DFT results

crystal; space group; system; theory; remark; result
FeSb2; Pnnm; (001) surface, 7.8 Å film; r²SCAN; doubtful: it includes the strain energy of another functional's geometry; γ_surf 1.25 J/m²
Pb4Sn4Se2SbTe5; Cm, no. 8; large pair separation; HSE; -; "computed widest band gap in the vicinity of the Fermi level 0.260 eV; computed electronic gap between occupied and empty levels 0.000 eV"
LaRhIn2; Cmcm, no. 63; (001)-oriented surface, 15.8 Å thin film; BEEF-vdW; -; work function 4.12 eV
Li3Nb2VCo3Al3; Cc; -; GGA-PBEsol; -; Debye temperature (elastic) 556.4 K